Simulation summary

formula  symmetry  case  method  result
Rb<sub>2</sub>K<sub>2</sub>BeP<sub>2</sub>  R-3m  -  HSEsol  net magnetic moment μ 0.0 μ_B/atom
K2Bi2SnSe6  P-31m  -  r2SCAN+rVV10  ΔE<sub>f</sub> -0.8 eV atom⁻¹
CsMgF3  Pm-3m  -  PBE0  theoretical lowest direct bandgap 9.77 eV; crystal density 4.78 g/cm3; signed distance to the hull of all other phases (positive above) 63 meV/atom
RbEuF<sub>3</sub>  Pnma  -  PBE  average volume per atom 21 Å³ per atom
FeCo5Si2  P4/mmm  -  r2SCAN  crystal density 7.86 g/cm3; signed distance to the hull of all other phases (positive above) -6 meV/atom; crystal binding energy relative to isolated atoms 5.04 eV atom⁻¹; density of states at the Fermi level 0.39 per eV per atom
YbOCl  P2<sub>1</sub>3  -  r2SCAN+rVV10  average volume per atom 17 Å³ per atom
BiCoF<sub>6</sub>  P4<sub>2</sub>/mcm  double counting: following, kelvin: 600  PBEsol+DMFT at 600 K  percentage of magnetic-ion-derived states at the poorer edge of the DMFT gap E<sub>g</sub>, reported as 0 if E<sub>g</sub> is zero or set by a wide band 95 %
KNi<sub>3</sub>Te<sub>3</sub>  Immm  -  r2SCAN+rVV10  average volume per atom 25 Å³ per atom
orthorhombic BiSbSe<sub>3</sub>  -  -  HSE06  theoretical energy band gap 1.4 eV
AgVF6  P312  element: Li  the filling of voids (a learned potential's choice of filling)  moles of Li atoms taken up per mole of host formula units 1
KTl<sub>3</sub>Cl<sub>4</sub>  Pm-3m  -  r2SCAN+rVV10  ΔE<sub>f</sub> -1.5 eV atom⁻¹
SrRhCu<sub>4</sub>  Cmmm  -  r2SCAN  net magnetic moment μ 0.0 μ_B/atom
LiSrNiF<sub>6</sub>  C2/c  -  r2SCAN  ΔE<sub>f</sub> -3.0 eV atom⁻¹
Lu<sub>2</sub>AuO<sub>2</sub>Br<sub>3</sub>  P-1  -  r2SCAN  average volume per atom 25 Å³ per atom
SrP<sub>2</sub>  P2<sub>1</sub>/c  -  r2SCAN  ΔE<sub>f</sub> -1.0 eV atom⁻¹
AlSi<sub>3</sub>P  Cc  -  r2SCANh  ΔE<sub>f</sub> -0.1 eV atom⁻¹